Computed values

Task: estimate the r2SCAN+U result for CoPtGa2O6 (space group Pbcn).
Answer: atomic volume 10.6 A^3/atom

Task: estimate the DD-r2SCANH result for monoclinic LiSiBO4 (space group Pc).
Answer: calculated band gap E_g 10.77 eV

Task: estimate the r²SCAN result for monoclinic SrLaFeRuO6 (space group P2_1).
Answer: density ρ 6.56 g/cc, ΔE vs. competing phases 9 meV/atom and cohesive energy per atom 5.79 eV/atom

Q: What does r2SCANh give for Y2Zr2O7 (space group P-1)?
A: The calculated band gap E_g is 4.77 eV.

Task: estimate the r2SCAN+U result for tetragonal V2(PO4)F (space group I4_1/amd).
Answer: G 66 GPa and E 171 GPa

Task: estimate the r2SCAN+U+rVV10 result for triclinic tungsten molybdenum oxide (W2MoO7) (space group P-1).
Answer: density ρ 8.20 g/cc and ΔE vs. competing phases 32 meV/atom

Task: estimate the r2SCAN+rVV10 result for monoclinic NaSc2O2(PO4) (space group P2_1/c) (spin polarisation off).
Answer: atomic volume 11.7 A^3/atom

Q: What does r²SCAN give for trigonal barium niobium oxide (Ba8Nb7O24) (space group P3m1)?
A: The calculated band gap E_g is 0.00 eV.